Simulation summary

With PBEsol on HSE06 geometries, we obtain for a C vacancy (charge 0; 3.7 Å into the 4H-SiC from the interface; nearest its centre are Si at 1.8 Å, Si at 1.9 Å and Si at 1.9 Å) in a stack of SiO2/4H-SiC(1-100) (remark: atoms' shifts narrowly missed their lab check; one small model of the interface) an initial-state Si 2p binding-energy shift caused by the defect (one atom 3.1 Å from the defect's centre) of 0.00 eV, an initial-state C 1s binding-energy shift caused by the defect (mean over 3 atoms 3.2 Å from the defect's centre, the lower in value of 2 sorts there) of -0.07 eV and an initial-state C 1s binding-energy shift caused by the defect (one atom 3.2 Å from the defect's centre, the higher in value of 2 sorts there) of -0.01 eV.